Mo₂TiSi₃Ge₃ (space group C2), +2.4% uniaxial strain along [010] | MS2 | density of states within about 0.2 eV of the Fermi energy 0.352 states/eV per atom
Mo₂TaS₄ (space group C2/m) | SCAN | density of states within about 0.2 eV of the Fermi energy 0.302 states/eV per atom
AlAuSc₂ (space group P4/mmm) | r2SCAN | density of states within about 0.2 eV of the Fermi energy 0.560 states/eV per atom | average Fermi velocity 4.200 10⁵ m/s | Hill Young's modulus EH 81.87 GPa | elastic stiffness constant C11 122.9 GPa | elastic stiffness constant C12 70.75 GPa | elastic stiffness constant C13 89.68 GPa
InNi₂Ti (space group P4/mmm) | LDA | density of states within about 0.2 eV of the Fermi energy 0.575 states/eV per atom | average Fermi velocity 3.381 10⁵ m/s
α-RuI₃ (space group R3̄) | rVV10 | density of states within about 0.2 eV of the Fermi energy 1.275 states/eV per atom
LaCaSe₂ (space group P4/mmm), +1.5% biaxial strain in the (001) plane | r2SCAN+SOC | density of states within about 0.2 eV of the Fermi energy 0.365 states/eV per atom | average Fermi velocity 6.735 10⁵ m/s | E_strain 6.027 meV atom⁻¹ | mean biaxial stress (tension positive) 2.241 GPa
Mo₂Ta₄C₃ (space group P3m1) | r2SCAN (remark: doubtful: the average over energy may be far from the value at the Fermi level itself, and can even change the other way) | density of states within about 0.2 eV of the Fermi energy 0.329 states/eV per atom
α-Ta2C (space group P-3m1) | PBEsol | density of states within about 0.2 eV of the Fermi energy 0.243 states/eV per atom
CuRh₂Zr (space group I4/mmm) | r2SCAN | density of states within about 0.2 eV of the Fermi energy 0.817 states/eV per atom | average Fermi velocity 3.060 10⁵ m/s
AgPt (space group R3̄m) | LDA | density of states within about 0.2 eV of the Fermi energy 0.736 states/eV per atom | average Fermi velocity 4.953 10⁵ m/s
WGeO4 (space group P4/mmm) | SCAN | density of states within about 0.2 eV of the Fermi energy 0.555 states/eV per atom
GaMnNi₂ (space group I4/mmm), at 15 GPa | LDA | density of states within about 0.2 eV of the Fermi energy 0.720 states/eV per atom | average Fermi velocity 2.781 10⁵ m/s | spin polarization P close to the Fermi level -27.99 % | highest spin moment of any atom 2.749 μB | magneto-crystalline anisotropy energy per atom (positive values indicate an easy axis) -0.196 meV atom⁻¹ | magnetocrystalline anisotropy energy per unit volume (positive values favor an easy axis) -2.990 MJ/m³; vs observed: GaMnNi2 (martensite) at ambient pressure: magnetic anisotropy constant 0.117 MJ/m³; GaMnNi2 (tetragonal martensite) at ambient pressure: ordered moment 2.83 μB (for Mn, extrapolated to 0 K by fit, polarised neutron scattering)
NiAg₈ (space group I4/mmm), on the lattice of Pt8Ni | HSE06 | density of states within about 0.2 eV of the Fermi energy 0.230 states/eV per atom
HgPb₂SeTe₂ (space group Imm2) | r2SCAN | density of states within about 0.2 eV of the Fermi energy 0.285 states/eV per atom
Pt₂LaCaSi₄ (space group Amm2), on the lattice of CaLaNi2Si4 | PBEsol | density of states within about 0.2 eV of the Fermi energy 0.343 states/eV per atom | VRH shear modulus G 65.42 GPa | Hill Young's modulus EH 175.2 GPa | Poisson's ratio (Voigt–Reuss–Hill average) 0.339 | aggregate compressional wave velocity VP 5.681 km/s | transverse wave speed cT in a polycrystalline solid 2.803 km/s
PtPd₃CoMn₅ (space group P4mm) | HSE06 | density of states within about 0.2 eV of the Fermi energy 0.161 states/eV per atom | spin polarization P close to the Fermi level 8.54 % | highest spin moment of any atom 4.357 μB
RhMn₃Ti₄ (space group P4/mmm), -4.5% uniaxial strain along [110] | AM05 | density of states within about 0.2 eV of the Fermi energy 0.849 states/eV per atom
Al₅Ni₂Ta (space group I4/mmm), at 6 GPa | PBEsol | density of states within about 0.2 eV of the Fermi energy 0.284 states/eV per atom | VRH shear modulus G 101.4 GPa | Hill Young's modulus EH 254.8 GPa | elastic stiffness constant C11 302.4 GPa | elastic stiffness constant C12 91.24 GPa | elastic stiffness constant C13 129.4 GPa
IrPb₂O₄ (space group I4/mmm) | LAK | density of states within about 0.2 eV of the Fermi energy 0.503 states/eV per atom
In₂WOF₅ (space group I4mm), at 3 GPa | r2SCAN | density of states within about 0.2 eV of the Fermi energy 0.601 states/eV per atom
Co₇Ti (space group P6̄m2), +1.5% biaxial strain in the (0001) plane | PBEsol (remark: doubtful) | density of states within about 0.2 eV of the Fermi energy 1.092 states/eV per atom | spin polarization P close to the Fermi level -57.50 % | highest spin moment of any atom 1.539 μB | E_strain 6.451 meV atom⁻¹ | mean biaxial stress (tension positive) 6.162 GPa
1T-NbSe2 (space group P-3m1), -1.2% uniaxial strain along [1-100] | optB88-vdW | density of states within about 0.2 eV of the Fermi energy 0.604 states/eV per atom | average Fermi velocity 4.517 10⁵ m/s
Cu₂NiIr (space group C2/m), +1% biaxial strain in the (100) plane | HSE12s+SOC | density of states within about 0.2 eV of the Fermi energy 0.352 states/eV per atom | average Fermi velocity 5.311 10⁵ m/s
InAu₂Zr₃ (space group P4/mmm), -1% uniaxial strain along [001] | r2SCAN-L | density of states within about 0.2 eV of the Fermi energy 0.915 states/eV per atom | σ (uniaxial, tension positive) -0.707 GPa